Within r2SCAN, Zn$_3$Lu (Pnma) is found to have a volume of 17.2 A^3/atom.
CuEu$_2$LiGe$_2$ (Imm2) was studied in PBE, where its volume equals 22.3 A^3/atom.